When MgAu2Al (Fm-3m) is calculated with r2SCAN meta-GGA (remark: doubtful), the average Fermi velocity is 14.05 10⁵ m/s.

We ran HSE06 hybrid DFT on MgNbPt2 (P4/mmm, No. 123) (remark: doubtful) and found that its average Fermi velocity is 9.356 10⁵ m/s.

We ran DFT (PBEsol) on Ba2CoAu (R3m, No. 160) (in the Ba2IrAu lattice) (remark: doubtful) and found that its average Fermi velocity is 1.935 10⁵ m/s.

When Ti3Sn (Pm-3m, No. 221) (ε_biax = +1.6% in the (001) plane) is calculated with WC, the average Fermi velocity is 1.798 10⁵ m/s.

When AuPTe (Cm, No. 8) (under uniaxial strain of +2.4% in the [010] direction) is calculated with WC (remark: doubtful), the average Fermi velocity is 6.587 10⁵ m/s.

When mercuric telluride (P63/mmc, No. 194) (under an applied pressure of 1 GPa) is calculated with WC (remark: doubtful), the average Fermi velocity is 3.625 10⁵ m/s.

We ran DFT-LDA on hexagonal close-packed tantalum metal (remark: doubtful) and found that its average Fermi velocity is 4.881 10⁵ m/s.

When VPd3 (Pm-3m, No. 221) (ε_biax = +0.5% in the (001) plane) is calculated with AM05 (remark: doubtful), the average Fermi velocity is 2.095 10⁵ m/s.

When Nb2MoRu (P4/mmm) is calculated with r2SCAN+rVV10 (remark: doubtful), the average Fermi velocity is 4.181 10⁵ m/s.

We ran MS2 on NiAs-type scandium monotelluride (remark: doubtful) and found that its average Fermi velocity is 3.124 10⁵ m/s.

When SnGe (C2/m, No. 12) is calculated with DFT (PBEsol) (remark: doubtful), the average Fermi velocity is 8.723 10⁵ m/s.

We ran LDA (VWN) on L12 PuPt3 and found that its average Fermi velocity is 0.965 10⁵ m/s.

When L12 Pt3Ag is calculated with DFT (PBEsol), the average Fermi velocity is 4.323 10⁵ m/s.

We ran r2SCAN meta-GGA on TiNi2Pt (P4/mmm, No. 123) (ε_biax = -1.5% in the (001) plane) and found that its average Fermi velocity is 3.043 10⁵ m/s, its total energy per atom referenced to zero strain is 7.056 meV per atom and its ⟨σ∥⟩ (tension positive) is -5.811 GPa.

When Ru2CuAl (P4/mmm, No. 123) is calculated with DFT (PBEsol) (remark: doubtful), the average Fermi velocity is 3.878 10⁵ m/s.

When L12 AuCu3 is calculated with WC (remark: doubtful), the average Fermi velocity is 8.606 10⁵ m/s.

When rock-salt cobalt monoxide is calculated with DFT (PBEsol) (remark: not the ground state), the average Fermi velocity is 1.323 10⁵ m/s, the spin polarization P close to the Fermi level is -69.53 % and the largest atomic spin magnetic moment is 2.365 Bohr magnetons. In experiments on it, the ordered moment is 3.8 μB (NaCl type, for Co, extrapolated to 0 K).

When AuCuIn2 (P-6m2) is calculated with BEEF-vdW (remark: doubtful), the average Fermi velocity is 9.509 10⁵ m/s.

When B2 IrAl (Pm-3m, No. 221) (under uniaxial strain of +0.75% in the [001] direction) is calculated with DFT (PBEsol) (remark: doubtful), the average Fermi velocity is 4.064 10⁵ m/s.

When hcp cobalt (-2.4% [1-100] uniaxial strain, lateral dimensions fixed) is calculated with DFT (PBEsol) (remark: doubtful), the average Fermi velocity is 3.469 10⁵ m/s.

When TiRh3 (Pm-3m, No. 221) is calculated with r2SCAN meta-GGA, the average Fermi velocity is 4.241 10⁵ m/s.

We ran DFT (PBEsol) on Lu2IrCo (P4/mmm, No. 123) (under an applied pressure of 5 GPa) and found that its average Fermi velocity is 4.499 10⁵ m/s, its spin polarization P close to the Fermi level is 28.47 % and its largest atomic spin magnetic moment is 0.464 Bohr magnetons.

We ran SCAN on alpha-tantalum hemicarbide (P-3m1, No. 164) (under biaxial strain of -4.5% in the (10-10) plane, other dimensions fixed) (remark: doubtful) and found that its average Fermi velocity is 4.438 10⁵ m/s.

When indium bismuthide (P-6m2, No. 187) (under uniaxial strain of +1% in the [0001] direction) is calculated with r2SCAN meta-GGA, the average Fermi velocity is 9.916 10⁵ m/s.